Calculated properties

At the r2SCAN+rVV10 level, Cs2TiS3 (space group Cmcm) shows a magnetization M of 0.00 μB/atom.